Calculated properties

cadmium impurity at the CSL Σ9 (221)[1-10] symmetric tilt boundary in fcc aluminum, solute swapped for an Al atom 1.8 Å from the plane of the boundary, one per 0.96 nm² of boundary area
functional: r2SCAN meta-GGA
remark: this method missed its lab check
segregation energy from a substitutional site in bulk Al (negative if bound): -0.22 eV